DFT results

wurtzite BAs (P63mc) by GW (G0W0 from PBE) => computed bandgap 1.72 eV [expt.: BAs (cubic, F-43m): band gap = 1.81 eV]